Ca4RuO6 (space group R-3c) ([0001] axis strained by -2.4%, remaining dimensions unchanged) was studied in PBEsol, where its total magnetic moment per atom equals 0.18 μ_B/atom.